Computed values

When the decomposition of adsorbed Ta((CH3)3CNH2)(NH2) to adsorbed Ta(NH2) and (CH3)3CNH2 on the nitrogen-terminated (10-11) surface of ε-TaN is calculated with rev-vdW-DF2, the dTS(Ta-N), breaking bond is 3.30 Å, the ν_imag of the transition state (magnitude, slab frozen) is 144 cm-1, the q_Bader(ads) at the TS is 0.74 e and the ΔE_ZPE‡ for the forward reaction is -0.07 eV.
We ran rev-vdW-DF2 on the reaction Ta(N(CH3)2)2* → Ta(N(CH3)2)* + N(CH3)2* on Al-terminated Al3Ta(110) and found that its dTS(Ta-N), breaking bond is 3.47 Å, its ν_imag of the transition state (magnitude, slab frozen) is 44 cm-1, its q_Bader(ads) at the TS is -0.98 e and its ΔE_ZPE‡ for the forward reaction is -0.04 eV.